Compound; Space group; Case; Method; Remark; Result
Ga3AlP2As2; Amm2; +2.4% uniaxial strain parallel to [010]; GFN1-xTB (tight binding); -; "strain energy per atom 3.412 meV per atom; uniaxial stress (+ tensile, − compressive) 1.997 GPa"
Fe2SSe; -; ultrathin sheet, ε = +3% along the shortest lattice translation, zero transverse strain; PBE; -; "strain energy per atom 7.277 meV per atom; uniaxial stress (tension positive) 2.314 N/m"
Co2Pt2PdNi; C2/m; (001) in-plane biaxial strain of +1%; MACE-MPA-0 (machine-learned potential); -; "strain energy per atom 2.711 meV per atom; average in-plane stress (tensile positive) 3.151 GPa"
V3Sb2; R-3m; under biaxial strain of +2% in the (0001) plane, other dimensions fixed; MACE-MPA-0 (machine-learned potential); -; "strain energy per atom 11.19 meV per atom; average in-plane stress (tensile positive) 4.749 GPa"
Ba3ZrTi2O9; Amm2; (100) in-plane biaxial strain of +3%; rigid-ion Morse (force field); doubtful; "strain energy per atom 20.12 meV per atom; average in-plane stress (tensile positive) 7.041 GPa"
In2TeS; Fmmm; (001) in-plane biaxial strain of -0.5%; MACE-MPA-0 (machine-learned potential); -; "strain energy per atom 0.257 meV per atom; average in-plane stress (tensile positive) -0.267 GPa"
Ba2NdSbO6; R-3; -3.6% [0001] uniaxial strain, lateral dimensions fixed; PBEsol; doubtful: the cells may be in different spin or electronic states, so their differences needn't come from the stated change; "strain energy per atom 189.4 meV per atom; uniaxial stress (+ tensile, − compressive) -7.682 GPa"
cubic perovskite BaTiO3; -; +1% uniaxial strain parallel to [001]; rigid-ion Morse (force field); -; "strain energy per atom 0.512 meV per atom; uniaxial stress (+ tensile, − compressive) 1.270 GPa"
FeSeS; Pmn21; (100) in-plane biaxial strain of +2.4%; PBE+rVV10L; -; "strain energy per atom 14.91 meV per atom; average in-plane stress (tensile positive) 6.489 GPa"
Ta3W2C5; R-3m; (0001) in-plane biaxial strain of -1.5%; r2SCAN; -; "strain energy per atom 10.62 meV per atom; average in-plane stress (tensile positive) -10.40 GPa"
anatase TiO2; I41/amd; +1% uniaxial strain along [001]; GFN1-xTB (tight binding); -; "strain energy per atom 0.235 meV per atom; uniaxial stress (+ tensile, − compressive) 0.762 GPa"
LaCrGe3; P63/mmc; +3% biaxial strain in the (10-10) plane; PET-OMat-S (machine-learned potential); -; "strain energy per atom 16.68 meV per atom; average in-plane stress (tensile positive) 4.418 GPa"